First-principles data

crystal  symmetry  method  remark  bandgap pressure coefficient αP [meV/GPa]  computed ∂Eg/∂(ln V) [eV]  computed direct-gap volume deformation potential aV [eV]  inverse volume compressibility [GPa]
RbErZnTe3  Cmcm  r2SCAN+rVV10  4f levels left out  -48.3  1.08  0.93  22.3